DFT results

Cs2LiAg3F12 (R-3); r²SCAN; n-type DOS effective mass 23 mₑ; effective density of states at the conduction band edge at 300 K 2.8e+21 cm^-3; energy difference between the first and second conduction bands 0.00 eV; hole effective mass 5.3 mₑ; hole density-of-states effective mass 5.5 mₑ; effective valence band density of states (300 K) 3.2e+20 cm^-3
Tl3BS3 (P21/m); r2SCAN shifted to the HSE06 gap; calculated absorption onset relative to the band gap 0.39 eV; direct-transition absorption onset at α = 10 × 10⁴ cm⁻¹ 2.75 eV; α at 589 nm (direct transitions only) 0.53 per μm; ideal solar cell efficiency η (thickness L = 0.5 μm, direct absorption) 14.9 %
HfCsSe2F (P21/m); r2SCAN + spin-orbit coupling; SOC-induced valence-band spin splitting 0.00 meV; spin-splitting coefficient αVB 0.00 eV Å; conduction-electron spin splitting 0.00 meV; SOC-induced spin-splitting parameter α (conduction band) 0.00 eV Å
PtRhY2 (P4/mmm); r²SCAN; ε″ (interband, 3 eV) 7.3; ε″ (interband, 5 eV) 9.7
MnScGaS4 (Pnma); r²SCAN; hydrostatic pressure coefficient of the energy gap -42.0 meV/GPa; calculated volumetric deformation potential of the energy gap 2.98 eV; calculated derivative of the smallest direct gap with respect to ln V 2.98 eV; fractional change in magnetic moment per fractional change in volume 0.14; modulus of hydrostatic compression 70.8 GPa
Pd7Sc (Fm-3m); r²SCAN; average Bader volume per Sc atom 9.8 Å³; average Bader volume per Pd atom 16.1 Å³
MnCu2Rb2Cl6 (C2/m); r2SCAN+U+rVV10; calculated smallest valence-to-conduction band separation at the same k-point 2.23 eV
WCs2SCl5 (I4mm); r2SCAN+U+rVV10; calculated smallest valence-to-conduction band separation at the same k-point 1.98 eV; calculated Eg (with SOC) 1.90 eV
Hf7CeO16 (P1); r2SCAN shifted to the HSE06 gap; refractive index extrapolated to infinite wavelength 2.12; high-frequency dielectric constant 4.48; index of refraction at 589 nm 2.16; double refraction at long wavelengths 0.046; birefringence at 589 nm 0.049; Abbe coefficient 33
NiTeF6 (R-3); r2SCAN+U; size of the spin moment per nickel atom with spin-orbit interaction included 1.75 Bohr magnetons
La8RhPt2 (C2/m); r²SCAN; DOS(EF) (with SOC) 0.94 per eV per atom; cohesive energy with SOC 4.85 eV atom⁻¹
HgTl2Cl4 (Pbam); r2SCAN+rVV10; minimum Hg–Cl interatomic distance 2.53 Å; minimum Tl–Cl interatomic distance 3.16 Å
MnNiRhIn (F-43m); r²SCAN; elastic tensor component C11 207 GPa; elastic tensor component C12 134 GPa; elastic tensor component C44 95.4 GPa
NiIr3Si2 (Pmc21); r²SCAN; calculated Eg (with SOC) 0.00 eV
C2H5N5 (P21/c); r2SCAN+rVV10 shifted to the HSE06 gap; n (λ = 589 nm, E at 5° to c) 1.54; refractive index at 589 nm for light polarized almost perpendicular to the bc plane 1.82; refractive index for 589 nm light polarised parallel to the b-axis 1.87
Ga12CrY4 (Im-3m); r²SCAN; average volume per atom 18.8 Å³/atom
C20H13BrO5 (P-1); r2SCAN+rVV10; ΔE(VB1–VB2) 0.00 eV
C9H11IO3 (P-1); r2SCAN+rVV10; minimum H–O interatomic distance 0.98 Å; minimum C–H interatomic distance 1.09 Å; minimum C–O interatomic distance 1.21 Å; minimum C–I interatomic distance 2.16 Å
FePd2Zn (P4/mmm); r²SCAN; electric field gradient (EFG) Vzz at zinc nuclei -1.71 ×10²¹ V/m²; asymmetry parameter η of the Zn EFG tensor 0.00; unsigned quadrupole coupling constant (QCC) of Zn 5.05 MHz; highest Zn NQR frequency 1.52 MHz
V12WAl3 (Pmmm); r²SCAN; magnetization M 0.00 μB per atom
W2BaO6 (C2/m); r2SCAN+U; n-type DOS effective mass 6.9 mₑ; effective density of states at the conduction band edge at 300 K 4.6e+20 cm^-3; energy difference from the first conduction band to the next with the same spin 0.38 eV; separation between Ec↑ and Ec↓ 0.60 eV; hole effective mass 4.4 mₑ; hole density-of-states effective mass 5.0 mₑ
CoBa2O4 (Cmcm); r2SCAN+U shifted to the HSE06 gap; real part of the refractive index for E ∥ a at 589 nm 2.02; refractive index for 589 nm light polarised parallel to the b-axis 1.97; refractive index nc at 589 nm 2.00
PuBa3O6 (P21/c); r²SCAN; formation energy per atom -3.01 eV atom⁻¹ [measured: PuBa3O6 (phase not stated): formation enthalpy -2997 kJ/mol (single crystal, 298.15 K)]
Sr2Ge (distrontium germanide) (P63/mmc); r²SCAN; ε″ (interband, 3 eV) 8.1; ε″ (interband, 5 eV) 6.5
AlIrTi4 (C2/m); r²SCAN; ωp 3.18 eV; root mean square (RMS) electron velocity on the Fermi surface 3.08 ×10⁵ m/s; electrical resistivity times electron MFP 15.8 ×10⁻¹⁶ Ω m²; lowest plasma frequency ωp 2.22 eV; ħω_p (max) 4.17 eV; ρλ product along the best axis 9.80 ×10⁻¹⁶ Ω m²
AmCoCu2Ba2O7 (Pmm2); r2SCAN+U; average Bader volume per Ba atom 22.2 Å³; average Bader volume per Cu atom 9.7 Å³; average Bader volume per Co atom 12.4 Å³; average Bader volume per Am atom 15.7 Å³; average Bader volume per O atom 12.2 Å³
litidionite (CuNaKSi4O10); r2SCAN+U; oxygen 2p occupation number per atom 5.2; normalized first moment of the occupied O 2p projected density of states about the VBM -3.27 eV
InCaP (Pnma); r2SCAN+rVV10; mean atoms-in-molecules (AIM) charge on Ca 1.41 e; mean atoms-in-molecules (AIM) charge on In 0.10 e; mean atoms-in-molecules (AIM) charge on P -1.51 e
Nb3SBr4Cl3 (P3m1); r2SCAN+rVV10 shifted to the HSE06 gap; refractive index extrapolated to infinite wavelength 2.58; high-frequency dielectric constant 6.63; index of refraction at 589 nm 2.37; double refraction at long wavelengths 0.414; birefringence at 589 nm 0.251; direct-transition absorption onset at α = 1 × 10⁴ cm⁻¹ 1.71 eV
AgSn3Se6 (R3); r2SCAN+rVV10; barycentre of the filled part of the Se 4p band referenced to the Fermi energy -2.88 eV
ZnSc2B2 (Cmmm); r²SCAN; ⟨ε2^inter⟩ (800–2500 nm) 16
Nb8RhSi2Sb4 (I-42m); r²SCAN; average volume per atom 18.1 Å³/atom